DFT results

O_i (intralayer) in free-standing monolayer 2H-MoSe₂; HSE06 (remark: not checked against measurements); formation energy when neutral (from O2 gas): 0.64 eV
Se-site F in free-standing 2H-WSe₂ single layer; HSE06 (remark: not checked against measurements); formation energy when neutral (from F2 gas and solid Se): -0.15 eV
Bi_Cl defect in a free-standing BiOCl monolayer; HSE06 (remark: not checked against measurements); formation energy when neutral (from solid Bi and Cl2 gas): 4.01 eV
Cu-for-B substitution in a suspended h-BN monolayer; HSE06 (remark: depends on the cell's size; not checked against measurements); formation energy when neutral (from fcc Cu and α-B): 7.79 eV
Ta on Mo's site in free-standing monolayer 2H-MoS2; HSE06 (remark: a lower bound, as the guest's own compounds aren't counted; not checked against measurements); formation energy when neutral (Mo-rich, with Ta from bcc Ta): -0.32 eV; formation energy when neutral (S-rich, with Ta from bcc Ta): -3.24 eV
S-site Ti in free-standing 2H-WS₂ single layer; r2SCAN+rVV10 (remark: a lower bound, as the guest's own compounds aren't counted; not checked against measurements); formation energy when neutral (W-rich, with Ti from hcp Ti): 1.87 eV; formation energy when neutral (S-rich, with Ti from hcp Ti): 3.14 eV
Zn on Sn's site in free-standing monolayer 1T-SnSe2; HSE06 (remark: not checked against measurements); formation energy when neutral (from hcp Zn and α-Sn): 0.96 eV
Al_Hf defect in a free-standing 1T-HfS₂ monolayer; rev-vdW-DF2 (remark: depends on the cell's size; a carrier spreads over the cell; not checked against measurements); formation energy when neutral (from fcc Al and hcp Hf): 3.05 eV
Sb on Sn's site beside a vacancy of S in free-standing monolayer 1T-SnS2; r2SCAN+rVV10 (remark: a lower bound, as the guest's own compounds aren't counted; not checked against measurements); formation energy when neutral (Sn-rich, with Sb from solid Sb): 1.89 eV; formation energy when neutral (S-rich, with Sb from solid Sb): 1.20 eV
Te vacancy (V_Te) in an unsupported GaTe monolayer; HSE06 (remark: not checked against measurements); formation energy when neutral (from solid Te): 2.67 eV; formation energy when neutral (Ga-rich): 1.74 eV; formation energy when neutral (Te-rich): 2.67 eV
O_Se defect in a free-standing GaSe monolayer; rev-vdW-DF2 (remark: not checked against measurements); formation energy when neutral (from O2 gas and solid Se): -1.46 eV
Sb on Ge's site in free-standing monolayer GeS (puckered); HSE06 (remark: a lower bound, as the guest's own compounds aren't counted; not checked against measurements); formation energy when neutral (Ge-rich, with Sb from solid Sb): 1.15 eV; formation energy when neutral (S-rich, with Sb from solid Sb): 0.71 eV
Pd adsorbed on free-standing monolayer 1T-PtSe₂; HSE06 (remark: a hybrid suits the metal reservoir poorly; not checked against measurements); formation energy when neutral (from fcc Pd): 1.22 eV
an adatom of Os on free-standing monolayer 2H-MoTe2; rev-vdW-DF2 (remark: the same atoms are lower as another defect; not checked against measurements); formation energy when neutral (from hcp Os): 5.66 eV
inner-site O_S defect in an isolated TiS₃ monolayer; HSE06 (remark: a lower bound, as the guest's own compounds aren't counted; not checked against measurements); formation energy when neutral (Ti-rich, with O from O2 gas): -2.92 eV; formation energy when neutral (S-rich, with O from O2 gas): -1.42 eV
an adatom of Cl on free-standing monolayer 1T-ZrS2; HSE06 (remark: not checked against measurements); formation energy when neutral (from Cl2 gas): 0.67 eV